Compound	Symmetry	Method	Minimum optical phonon frequency ω_min at the Γ point (imaginary modes negative) [1/cm]
trigonal SrSnV₂O₈	P3̄m1, trigonal	PET-MAD-S 1.6+D3(BJ) (machine-learned potential)	-55.01